CaMgP$_{2}$O$_{7}$ [P-1]
functional: r2SCAN
high-frequency edge of the phonon DOS: 1245 cm^-1
highest longitudinal-optic mode frequency at the Brillouin zone centre: 1244 cm^-1
DOS-weighted average phonon frequency ω$_{av}$: 497 cm^-1
first-moment Debye temperature: 954 K
widest gap in the phonon density of states: 178 cm^-1
zero-point energy correction: 92.5 meV atom⁻¹

CdBeSe$_{2}$ [Pmn2$_{1}$]
functional: r2SCAN
remark: signs depend on the cell's orientation
d32 coefficient for second-harmonic generation: 17.5 pm/V
d31 coefficient for second-harmonic generation: -10.7 pm/V
d33 coefficient for second-harmonic generation: 2.57 pm/V

NaBO$_{2}$ [R-3c]
functional: r2SCAN
average on-site IFC (Na): 48 N/m
average on-site IFC (B): 664 N/m
average on-site IFC (O): 394 N/m

ZnGaAlSe$_{4}$ [I-4]
functional: r2SCAN
powder d$_{eff}$: 20.5 pm/V
max. d$_{SHG}$ (all polarizations parallel): 28.0 pm/V
Miller's rule coefficient Δ: 0.151 pm/V